formula; space group; system; functional; result; measured
Ca₂Ni₃O₈; C2/m, no. 12; -; r2SCAN+U+rVV10; formation energy -1.58 eV per atom; -
FeLi₄O₆Sb; C2, no. 5; -; r2SCAN+U; magnetic moment 0.00 μB per atom; -
Al₃Ga; Pm-3m, no. 221; -; r2SCAN+rVV10; bulk modulus 84 GPa; -
AgIn3As2Te2; P-4m2; -; HSE06; theoretical least direct gap 0.42 eV; -
Ho₃Se₆Sr₂; C2/m, no. 12; -; r2SCAN; "product of λ and the phonons' mean square energy in r2SCAN 48 meV²; logarithmic mean energy of the phonons that couple in r2SCAN 13.8 meV"; -
AgGaS₄Zn₂; I-42m, no. 121; -; r2SCAN; "density 4.42 g/cm³; energy above competing phases 10 meV/atom; cohesive energy 3.34 eV/atom"; -
CaGa2S4; Cccm; -; r2SCAN; static dielectric constant 10.6; CaGa2S4 (orthorhombic, Fddd): static permittivity = 15
Fe₃InSi₂ (21-31); P6/mmm, no. 191; -; r2SCAN; work function 4.31 eV; -
Bi₃InSe₆; R3m, no. 160; -; a photodiode's simulation (drift-diffusion, with HSE06's gap and carriers and r2SCAN+rVV10's spectrum); "photodiode bandwidth 7.07 GHz; bandwidth-efficiency product 7.04 GHz; saturation current density 1063.0 A/cm²; quantum efficiency at 980 nm 100 %"; -
HfIn; P4/mmm; -; r2SCAN; "density 11.41 g/cm³; energy above competing phases -19 meV/atom; cohesive energy 4.64 eV/atom; states at Fermi level 0.53 per eV per atom"; -
MoO₃Y; Pnma, no. 62; -; r2SCAN; bulk modulus 191 GPa; -
InSiTe₃; R-3, no. 148; temperature: 600, bands: hse06, carriers: electrons, doping: 19; perturbation theory (r2SCAN); electronic permittivity, as AMSET was given it 10.8; -
palladium(II) selenide (100); P4₂/m, no. 84; -; r2SCAN; work function 5.31 eV; -
GaGeMn₂; P2₁, no. 4; -; r2SCAN; formation energy -0.12 eV per atom; -
O₃RhSr₂; Immm, no. 71; -; r2SCAN; formation energy -2.30 eV per atom; -
α-gallium germanium telluride; -; start: r²SCAN; GW (G0W0@r2SCAN); theoretical band gap 1.11 eV; -